compound & space group & method & maximum PM-phase persistent d-shell moment [μB] & largest instantaneous d-shell magnetic moment [μB] \\
\hline
Fe2AlSe2 & I4/mmm & PBEsol+DMFT & 2.319 & 2.619 \\